scalar-relativistic r²SCAN gives an isolated pair of neutral Mg and Ga atoms (lowest electronic state found, spin-unrestricted) an expectation value of S² at a separation of 0.5 Å of 0.76, an expectation value of S² at a separation of 0.6 Å of 0.76, an expectation value of S² at a separation of 0.7 Å of 1.19, an expectation value of S² at a separation of 0.8 Å of 3.75, an expectation value of S² at a separation of 0.9 Å of 3.75 and an expectation value of S² at a separation of 1 Å of 3.75.
vdW-DF2 gives MoO2Cl2 adsorbate on θ-TaN(0001) with 100% NH occupancy of the next N layer sites (1.12 intact molecules per nm²) (remark: not checked against measurements; an idealized termination) a binding energy to the surface (negative if bound) of -0.84 eV.
PBEsol (partly with r²SCAN force constants) + T-matrix and Boltzmann transport gives Cu on Ga's site in wurtzite GaN (space group P63mc) (charge -1, 1 unpaired electron, no free-carrier scattering, averaged over directions) (remark: the same calculation in r2SCAN missed its lab check on dopants that give free carriers; the defect's scattering is probably a little low; leaves out scattering by the defect's spin or reorientation; sensitive to a small gap between the defect's levels) a lattice thermal conductivity κL (300 K, 1e17 defects/cm³) of 221 W/(m·K), a κL at 300 K with 1 × 10¹⁸ defects/cm³ of 202 W/(m·K), a lattice thermal conductivity at 300 K for a defect concentration of 1 × 10¹⁹ cm⁻³ of 147 W/(m·K) and a phonon thermal conductivity at 300 K and a defect density of 1 × 10²⁰ cm⁻³ of 62.6 W/(m·K).
DFT-r2SCAN predicts that an In atom (bonded to 6 O; 3.13 Å from the defect) at interstitial H (charge -1; as H on metal; nearest metals Ga at 1.6 Å, Ga at 2.0 Å, Ga at 2.4 Å, In at 3.1 Å and Ga at 3.2 Å) in a-In-Ga-O (cation ratio In:Ga = 1:5) (remark: such values missed their lab check, which had only other elements; a learned potential made the glass; usually not the lowest form at this charge) has a ¹¹⁵In NMR quadrupolar coupling parameter C_Q of 139 MHz and an EFG asymmetry parameter η of 0.54.
LAK with a full core hole on r²SCAN geometries predicts that the mean spectrum of 8 random O atoms in amorphous In-Ga-Zn oxide (In:Ga:Zn = 5:1:3) (defect-free, quenched sample 2, 1 eV broadening, energy scale calibrated to ZnO's measured peak) (remark: such values missed their lab check; a learned potential made the glass) has an E_onset (O K-edge, σ = 0.25 Mb) of 531.69 eV, an O K-edge XAS centroid (528–548 eV) of 538.35 eV, a position of the 1st of 2 absorption peaks at the O K edge of 533.9 eV and an O K-edge absorption peak energy (2nd of 2 peaks) of 537.0 eV.
HSE06 ΔSCF on r²SCAN geometries predicts that a metal with a share of the trapped electrons at an O vacancy (charge 0) in amorphous Ga-Zn oxide (Ga:Zn = 1:5) (remark: not checked against measurements; a learned potential made the glass) has a ΔBE(Zn 2p) relative to the Zn mean in the defect-free film (max of 10 Zn sites) of 0.67 eV, a Zn 2p XPS BE shift variability between sites where the probed atom is Zn (1 SD, n = 10) of 0.41 eV, a mean shift in Zn 2p core-electron binding energy (ΔCEBE) across the 3 sites whose first coordination shell is 2 O, measured from the Zn average in the defect-free film of 0.63 eV and a mean shift in Zn 2p core-electron binding energy (ΔCEBE) across the 7 sites whose first coordination shell is 3 O, measured from the Zn average in the defect-free film of 0.08 eV.
DFT-r2SCAN gives molybdenum substituted for titanium at the (011) twin boundary in C54-structured TiSi2 (1.13 nm² of boundary area per solute atom, cell axes in order of increasing length a, b, c) (remark: not checked against measurements) a Rice-Wang change in work of separation per solute atom, solute at its most stable site on either fracture surface (negative if embrittling) of -0.09 eV, a W_sep(segregated) − W_sep(clean), solute at the lowest-energy site on either fracture surface of -0.01 J m-2 and an E(solute at its most stable site on either fracture surface) − E(solute substituted in bulk TiSi2) of -0.03 eV.
DFT-r2SCAN gives a Zn atom (bonded to 5 O; to 4 O without the defect; 3.81 Å from the defect) at an O vacancy (charge +2; the missing O was bonded to 1 In and 3 Zn; nearest metals In at 2.3 Å, Zn at 2.4 Å, Zn at 2.5 Å, Zn at 2.7 Å and Zn at 3.3 Å) in a-In-Zn-O (cation ratio In:Zn = 1:2) (remark: not checked against measurements; a learned potential made the glass; without the cell's charged background, about 0.2 eV higher per unit of positive charge; with the core hole its sign may differ) a ΔEB(Zn 1s, initial state) with respect to the pristine-film Zn average of 0.18 eV and a defect-induced initial-state shift in the Zn 1s binding energy of the same atom of 0.17 eV.
ωB97M-V//r²SCAN+rVV10 predicts that the reaction O-H* + MoO2(acac)2 → O-MoO(OH)(acac)2* (MoO2(acac)2 = bis(acetylacetonato)dioxomolybdenum) on amorphous Ta2O5 surface with an OH density of 4.7 nm⁻² (1.27 nm² of surface per supercell) (remark: not checked against measurements; one patch of a glass that a learned potential made; the slab has a lower form) has a final-state energy with products adsorbed, relative to reactants at infinite separation of -0.78 eV.
r²SCAN+rVV10//rev-vdW-DF2 gives Mo3B2 (space group P4/mbm) (remark: not checked against measurements) a formation enthalpy at 298 K including harmonic vibrational contributions of -0.423 eV per atom.
ωB97M-V/SMD//B3LYP-D4 predicts that aqueous-phase scission of the germanium–silicon bond in GeH(GeH3)(SiH3)-SiH3 (a molecular model for SiGe) by the F⁻ ion (3 more waters included explicitly, 1 mol dm⁻³ etchant, proceeds directly with no adduct) (remark: this method missed its lab check; no saddle was found, so a constrained structure stands in for it) has a free energy of activation for step 1 (Ge-Si bond rupture with Ge-F bond formation) relative to the separate reactants at 25 °C of 168.3 kJ mol⁻¹ and a ΔG(separated reactants → transition state 2) for forming the Ge–O bond at 25 °C of 173.4 kJ mol⁻¹.
transition-state theory on rev-vdW-DF2//r²SCAN+rVV10 gives the reaction SiMe3(NEt2) → SiMe3* + NEt2* (SiMe3(NEt2) = (diethylamino)trimethylsilane) on bare Cu(111) (0.88 nm² cell, gas at 10 Pa) (remark: this method missed its lab check on sticking probabilities; crowded by its periodic images; the product can fall back, so it assumes a further step that takes 1 s; with estimated vibrations) a log10 of the net rate per site in s⁻¹ at 150 °C, ignoring competing reactions of -16.0, a log10 of the net rate per site in s⁻¹ at 250 °C, ignoring competing reactions of -13.1, a log10 of the net rate per site in s⁻¹ at 350 °C, ignoring competing reactions of -12.1 and a log10 of the net rate per site in s⁻¹ at 450 °C, ignoring competing reactions of -12.3.